First-principles data

Compound; Symmetry; Theory; Result
K2TiO2S; C2/c, No. 15; DFT (r2SCAN); "energy above the convex hull 0.0 meV atom⁻¹; cohesive energy 4.87 eV/atom; ρ_calc 2.75 g/cm3"
W3Rh5; Cmmm, No. 65; DFT (r2SCAN); "lightness (L*) 85; CIELAB a* 0.00; color parameter b* 2; CIELAB chroma C* 2"